compound	symmetry	system	theory	remark	result
Si2N2O	Cmc21	Al on Si's site next to O on N's site, charge +1, spin 1/2, about C1 symmetry	r2SCAN on HSE06 geometries	-	net spin magnetization summed over all Al sites -0.01 electrons; net spin magnetization summed over all N sites 0.92 electrons; net spin magnetization summed over all O sites 0.11 electrons; net spin magnetization summed over all Si sites -0.02 electrons
amorphous SiO2 with 4.1 OH per nm²	-	reaction O-H* + O-SnBr3* → (O)2SnBr2* + HBr (later ligand exchange; following O-H* + SnBr4 → O-SnBr3* + HBr; the grafted Sn is bonded to one O of the surface), 1.45 nm² cell	r2SCAN+rVV10	this method missed its lab check on barriers; one patch of a glass that a learned potential made	activation barrier 1.21 eV; energy barrier of the reverse surface reaction, from adsorbed products 0.33 eV; maximum uphill energy along the full pathway through desorption, from any state to any later one 1.26 eV